Computed values

- amorphous WO3 with 4.1 OH per nm² (a model of tungsten's native oxide), reaction Hf(MeCp)2Me(OMe) → Hf(MeCp)2(OMe)* + Me* (Hf(MeCp)2Me(OMe) = methoxo(methyl)bis(methylcyclopentadienyl)hafnium), 1.46 nm² cell: HSE06-D3(BJ)//r2SCAN+rVV10 (remark: not checked against measurements; one patch of a glass that a learned potential made) reaction energy to the adsorbed products, relative to the separated reactants -1.99 eV
- amorphous indium gallium zinc oxide with an atomic ratio of In:Ga:Zn = 5:1:3, In atom (with a share of the trapped electrons; neighbours O at 2.22, 2.27, 2.29, 2.31 and 2.31 Å; nearest metal Zn at 2.68 Å; 4.77 Å from the defect) at interstitial H (charge -1; as a hydroxyl; nearest metals Zn at 2.4 Å, Zn at 2.4 Å, In at 2.7 Å, In at 2.7 Å and Ga at 2.7 Å): LAK on r2SCAN geometries (remark: such values missed their lab check, which had only other elements; a learned potential made the glass; it may ionize in a larger cell; metals trap two of the electrons, and in HSE06 such forms are almost never as stable as charge +1) nuclear quadrupole interaction constant C_Q(¹¹⁵In) 229 MHz, electric field gradient asymmetry parameter 0.81
- tantalum (Ta) (#229), C_i at the pure screw dislocation, b = (1/2)⟨111⟩,, Burgers vector 1/2⟨111⟩, line along ⟨111⟩, one defect per 8.5 Å of line: PBEsol nearest-neighbor distance of C at the dislocation core 2.08 Å, Löwdin charge on C at the dislocation core -0.66 e, separation between the most favourable binding site and the centre of the dislocation core 3.7 Å, ΔV/V (Voronoi) of its most favorable site in the clean core 1.2 %
- decomposition of surface-bound CH3C(C)CCH2 to surface-bound CH3C(C)CCH and hydrogen adatom on Ru(0001): r2SCAN+rVV10//rev-vdW-DF2 (remark: the same calculation in rev-vdW-DF2 missed its lab check) E_TS − E_IS, with the adsorbed reactant as initial state 0.34 eV
- gas-phase reaction ZnCl(NMe2) → ZnCl + NMe2: a collision-limit estimate on ωB97M-V//PBE0-D3(BJ) (remark: not checked against measurements) maximum possible log10 k∞ at 200 °C, k∞ in s⁻¹ -11.8, maximum possible log10 k∞ at 300 °C, k∞ in s⁻¹ -6.5, maximum possible log10 k∞ at 400 °C, k∞ in s⁻¹ -2.8
- gaseous Pd(hfac)2, hfac: hexafluoroacetylacetonato: PBE0-D3(BJ) d(Pd-O), centre to ligand 1.975 Å, intrinsic atomic orbital (IAO) charge of the central Pd atom 0.92 e, net atomic charge of the central palladium atom by Bader partitioning 1.04 e
- N(ads) on the Al-terminated (110) face of Al3Ta, 1.4 N atoms/nm², most stable site: rev-vdW-DF2 (remark: this method missed its lab check on pure metals) adsorption energy for NH3(g) + * → N* + 3/2 H2(g) (negative if exothermic) -0.03 eV
- tBuNH2 adsorbed on bare Ir(111), coverage 0.98 per nm², intact: r2SCAN+rVV10 shortest N-Ir bond length between adsorbate and surface 2.17 Å, largest change in C-N bond length on adsorption 0.035 Å, largest C-C bond length change upon adsorption -0.015 Å